DFT results

silicon-assisted abstraction IrCl(CO)₃* + Si* → Ir(CO)₃* + SiCl* on Ir(111) precovered with 7.8 Si per nm², 1.03 nm² cell by harmonic transition-state theory on RPBE//rev-vdW-DF2 (remark: a bond is so stretched that an adsorbate may be little more than its pieces; it may split as it lands; the barrier may be far too high, as the path may not begin at the reactant's lowest pose; only an estimate, as no saddle converged; may be too fast, as any rise to the separated fragments isn't counted) -> 200 °C forward rate constant per site at unit coverages, log10(k/s⁻¹) 3.2, 300 °C forward rate constant per site at unit coverages, log10(k/s⁻¹) 4.8, 400 °C forward rate constant per site at unit coverages, log10(k/s⁻¹) 6.0